Crystal  Symmetry  experimental value  Method  Result
GaBAsSb  Pmm2  -  PBEsol  shear modulus (Hill average) 50.40 GPa; Young's modulus (Hill average) 125.2 GPa
GaSbTe<sub>3</sub>  Cc  -  PET-OMAD-S (machine-learned potential)  shear modulus (Hill average) 12.06 GPa; Young's modulus (Hill average) 30.47 GPa; Poisson's ratio (Hill average) 0.264; longitudinal speed of sound in a polycrystal 2.522 km/s; transverse speed of sound in a polycrystal 1.429 km/s; elastic Debye temperature 148.6 K
Na2LiSb3S6  P2/m  -  PET-MAD-S 1.6 (machine-learned potential)  shear modulus (Hill average) 33.14 GPa; Young's modulus (Hill average) 84.23 GPa; Poisson's ratio (Hill average) 0.271; longitudinal speed of sound in a polycrystal 5.102 km/s; transverse speed of sound in a polycrystal 2.860 km/s; elastic Debye temperature 344.3 K
Cu2GeO2  C2/c  -  MACE-MPA-0 (machine-learned potential)  shear modulus (Hill average) 23.03 GPa; Young's modulus (Hill average) 60.85 GPa; Poisson's ratio (Hill average) 0.321; longitudinal speed of sound in a polycrystal 3.891 km/s; transverse speed of sound in a polycrystal 1.998 km/s; elastic Debye temperature 280.9 K
PbSnSTe  P4/mmm  -  revTPSS  shear modulus (Hill average) 26.55 GPa; Young's modulus (Hill average) 67.25 GPa; elastic constant C11 83.16 GPa; elastic constant C12 52.92 GPa; elastic constant C13 6.59 GPa; elastic constant C33 133.5 GPa
InGaS2  P-6m2  -  MACE-MPA-0+D3(BJ) (machine-learned potential)  shear modulus (Hill average) 22.23 GPa; Young's modulus (Hill average) 55.58 GPa; elastic constant C11 87.47 GPa; elastic constant C12 30.80 GPa; elastic constant C13 8.24 GPa; elastic constant C33 70.61 GPa
In<sub>3</sub>Sc<sub>2</sub>YN<sub>6</sub>  Cm  -  PET-OMat-S+D3(BJ) (machine-learned potential)  shear modulus (Hill average) 106.5 GPa; Young's modulus (Hill average) 266.2 GPa; Poisson's ratio (Hill average) 0.250; longitudinal speed of sound in a polycrystal 6.901 km/s; transverse speed of sound in a polycrystal 3.982 km/s; elastic Debye temperature 566.9 K
Sn<sub>2</sub>AuAg<sub>5</sub>  Amm2  -  SevenNet-0 (machine-learned potential)  shear modulus (Hill average) 9.07 GPa; Young's modulus (Hill average) 26.13 GPa; Poisson's ratio (Hill average) 0.441; longitudinal speed of sound in a polycrystal 2.886 km/s; transverse speed of sound in a polycrystal 0.938 km/s; elastic Debye temperature 117.9 K
CdMnSb<sub>2</sub>S<sub>2</sub>  Pm  -  SevenNet-l3i5 (machine-learned potential)  shear modulus (Hill average) 15.84 GPa; Young's modulus (Hill average) 40.55 GPa; Poisson's ratio (Hill average) 0.280; longitudinal speed of sound in a polycrystal 2.958 km/s; transverse speed of sound in a polycrystal 1.635 km/s; elastic Debye temperature 193.0 K
Ir<sub>2</sub>PbSrO<sub>6</sub>  Pmn2<sub>1</sub>  -  SevenNet-l3i5 (machine-learned potential)  shear modulus (Hill average) 52.91 GPa; Young's modulus (Hill average) 144.1 GPa; highest zone-centre vibration of the computed cell 582.5 cm⁻¹; Poisson's ratio (Hill average) 0.362; longitudinal speed of sound in a polycrystal 4.933 km/s; transverse speed of sound in a polycrystal 2.296 km/s
SnMg<sub>2</sub>GeO<sub>6</sub>  R3  -  PBEsol  shear modulus (Hill average) 86.61 GPa; Young's modulus (Hill average) 220.0 GPa; elastic constant C11 317.0 GPa; elastic constant C12 129.8 GPa; elastic constant C13 79.88 GPa
body-centered cubic molybdenum  -  shear modulus 120 GPa (bcc), Young's modulus 330 GPa (annealed), C11 460 GPa (single crystal, 293 K, ultrasonic), C12 172 GPa (single crystal, 293 K), C44 109 GPa (bcc, single crystal, 300 K), Poisson's ratio 0.307  SevenNet-l3i5 (machine-learned potential)  shear modulus (Hill average) 32.81 GPa; Young's modulus (Hill average) 94.63 GPa; elastic constant C11 376.2 GPa; elastic constant C12 219.3 GPa; elastic constant C44 16.63 GPa; Poisson's ratio (Hill average) 0.442